## PbTa₂O₆ (lead tantalum oxide) (P4/mmm), uniaxial strain ε = +0.75% along [001]
r2SCAN+rVV10 results
energy relative to the unstrained cell: 0.785 meV/atom
uniaxial stress, positive in tension: 2.396 GPa